DFT-PBEsol predicts that Si$_2$GeO$_6$ (space group C2) (biaxially strained by -3% in the (001) plane) has an average electron effective mass of 0.51 m0.
PBE+D3(BJ) gives K$_2$GeBr$_6$ (space group P4/mnc) (lattice fixed to that of K$_2$SnBr$_6$) an average electron effective mass of 0.51 m0.
mBJ predicts that Mg4Zn3O7 (space group R3m) has an average electron effective mass of 0.46 m0.
r²SCAN+D3(BJ) predicts that ordered AlTe$_{0.5}$Se$_{0.5}$ (space group P6$_3$mc) has an average electron effective mass of 0.44 m0.
GLLB-SC predicts that CdHgZn3Te5 (space group Cm) (+3% uniaxial strain along [001]) has an average electron effective mass of 0.07 m0.
revPBE+D3(BJ) predicts that ordered Ga$_{0.5}$Al$_{0.5}$P (space group R3m) (at 1.5 GPa) (remark: doubtful: the k-points may have missed a band edge, or a crossing of bands) has an average electron effective mass of 0.39 m0.
DFT-PBE predicts that NaCl-type magnesium selenide has an average electron effective mass of 0.28 m0.
WC predicts that cubic perovskite yttrium monoaluminate has an average electron effective mass of 0.46 m0.